First-principles data

Q: What does PBEsol give for the (101) surface of Ti4RhCo (P4/mmm) (11.4 Å film) (remark: doubtful: the cell isn't fully relaxed)?
A: The work function is 3.3 eV.

Task: estimate the HSE12 result for trigonal Al2AgAu2Mg (P-3m1).
Answer: theoretical bandgap 0.0 eV

Task: estimate the PBEsol result for In substituting for vanadium (In_V) (site 1 of 2) in hexagonal GaV4SiN2 (P-6m2) (1 in 16).
Answer: DOS near EF (about ±0.4 eV) 0.718 states/eV per atom

Task: estimate the r2SCAN result for a neutral Se vacancy (site 3 of 4) in RbCrSnSe4 (Pm) (28-atom cell, from the pure elements).
Answer: formation energy E_f 2.3 eV

Q: What does r2SCAN+SOC give for a neutral W-on-Hf antisite defect (W_Hf) (site 2 of 3) in trigonal W3Hf3C4Si2 (P3m1) (48-atom cell, from the pure elements) (remark: doubtful: it includes the strain energy of another functional's geometry)?
A: The formation energy E_f is 1.6 eV.

Task: estimate the LDA result for hexagonal TeAsCl (P6_3mc).
Answer: mh* (harmonic average over directions) 0.678 mₑ

Task: estimate the HSE06 result for Pb substituting for In (Pb_In) (site 1 of 2) in indium vanadate-I (1 in 4).
Answer: theoretical largest energy gap near the Fermi level 1.898 eV, theoretical energy gap between occupied and unoccupied states 1.009 eV, cell spin magnetic moment 1 μB and largest atomic spin magnetic moment 0.214 μB

Q: What does LDA give for orthorhombic Pd3Co3Fe (100) (Imm2) (4.0 Å film)?
A: The work function is 4.5 eV.

Task: estimate the PBEsol result for a neutral F vacancy (V_F) (site 3 of 4) in monoclinic TiInTlF6 (Cm) (36-atom cell).
Answer: cell spin magnetic moment 1 μB and largest atomic spin magnetic moment 0.277 μB

Q: What does PBEsol+DMFT give for Mn substituting for Pd (Mn_Pd) in orthorhombic Pd2Nb (Immm) (10% Mn)?
A: The largest screened d-shell local moment in the paramagnetic phase is 3.465 μB and the largest instantaneous d-electron local moment is 3.639 μB.

Task: estimate the PBEsol result for monoclinic PtPd3La6Ge4 (C2).
Answer: volume 24 Å^3/atom

Task: estimate the HISS result for a (11-20) film of silver indium selenide (about 9 Å thick (on the ordered crystal's own axes)).
Answer: theoretical bandgap 1.8 eV

Task: estimate the r2SCAN+D4+SOC result for rhombohedral SrBaNCl (R3m).
Answer: theoretical bandgap 1.8 eV

Task: estimate the PBEsol result for tetragonal Ag2Rh4Sc2B (I4/mmm).
Answer: ΔEf -0.6 eV per atom

Task: estimate the BEEF-vdW result for Sn substituting for Al (Sn_Al) (site 3 of 3) in tetragonal Al5Sc4Ba (P4/mmm) (1 in 20) (remark: doubtful: it includes the strain energy of another functional's geometry).
Answer: ΔE_sub 0.1 eV

Task: estimate the r2SCAN result for monoclinic Ir4TiHf7 (Cm) (close pair) (remark: doubtful: the cells may differ in a second way, such as a distortion that only some of them made, so their differences needn't come from the stated change).
Answer: energy change ΔE on forming the pair from isolated defects -0.403 eV

Q: What does r2SCAN give for Ba3ScHf2O9 (P-3m1)?
A: The unit-cell parameter a is 5.911 angstrom and the cell parameter along the c axis is 7.247 angstrom.

Task: estimate the PBEsol result for monoclinic Bi2In6Au (P2/m).
Answer: DOS near EF (about ±0.2 eV) 0.429 states/eV per atom

Q: What does SevenNet-l3i5 (machine-learned potential) give for tetragonal Ga2V6C (101) (I4/mmm) (17.6 Å film)?
A: The surface formation energy is 2.0 J m⁻².

Task: estimate the r2SCAN+SOC result for the neutral Ca self-interstitial (Ca_i) in orthorhombic AlAuCaSr (Amm2) (24-atom cell).
Answer: DOS near EF (about ±0.4 eV) 0.553 states/eV per atom

Task: estimate the r2SCAN+SOC result for tetragonal ZnNbSc2 (110) (P4/mmm) (6.5 Å film).
Answer: surface formation energy 1.3 J m⁻²

Q: What does BEEF-vdW give for trigonal Zn3NiRh2 (10-10) (P-3m1) (7.2 Å film) (remark: doubtful: it includes the strain energy of another functional's geometry)?
A: The surface formation energy is 1.8 J m⁻².

Q: What does BEEF-vdW give for monoclinic ZnCd2S2Te (010) (Cm) (8.3 Å film)?
A: The EA is 4.2 eV.

Task: estimate the PBEsol result for the (110) surface of Au8Ag3In2 (Cmmm) (7.0 Å film).
Answer: theoretical bandgap 0.0 eV

Q: What does r2SCAN give for monoclinic Al5GaN5As (Cm)?
A: The DOS near EF (about ±0.4 eV) is 0.030 states/eV per atom.

Q: What does DSH+SOC give for Pb4SSe2Te (R3m)?
A: The theoretical largest energy gap near the Fermi level is 0.209 eV and the theoretical energy gap between occupied and unoccupied states is 0.209 eV.

Q: What does r2SCAN give for gallium-III (110) (I4/mmm) (18.0 Å film)?
A: The DOS near EF (about ±0.2 eV) is 0.374 states/eV per atom.

Q: What does r2SCAN-L give for Na substituting for Si in Heusler MnCo2Si (Fm-3m) (1 in 8) (remark: doubtful: it includes the strain energy of another functional's geometry)?
A: The ΔE_sub is 4.4 eV.

Task: estimate the HSE06 result for a neutral W-on-Ni antisite defect (W_Ni) (site 2 of 2) in tetragonal Ni2PtW (I-4m2) (36-atom cell).
Answer: DOS near EF (about ±0.4 eV) 0.483 states/eV per atom

Q: What does r2SCAN give for a neutral interstitial N atom (N_i) in tetragonal TiZrSi (P4/nmm) (24-atom cell, from the pure elements)?
A: The formation energy E_f is -2.6 eV.

Q: What does r2SCAN+SOC give for Mo substituting for Sc (site 1 of 3) in Sc5HfN6 (C2/m) (1 in 15) (remark: doubtful: it includes the strain energy of another functional's geometry)?
A: The ΔE_sub is 3.7 eV.

Q: What does HSE06 give for vanadium substituting for Ti in monoclinic MoTiGe4 (C2/m) (1 in 6)?
A: The ΔE_sub is 0.5 eV.